MgSnSe2 (P4/nmm), 2 + 2 superlattice by DFT (PBEsol) → mass density 5.248 g/cc, avg. NN distance r_NN 2.724 Å, unit cell dimension a 4.089 Å, c-axis lattice parameter 11.39 Å, average bond length from Sn to its 6 closest atoms 2.934 Å, average bond length from Mg to its 6 closest atoms 2.822 Å
Ta5V5Ru2 (Pmmm), 1 + 1 superlattice by r2SCAN meta-GGA → mass density 12.36 g/cc, avg. NN distance r_NN 2.662 Å, unit cell dimension a 4.327 Å, b lattice parameter 4.459 Å, c-axis lattice parameter 9.479 Å, average bond length from V to its 8 closest atoms 2.705 Å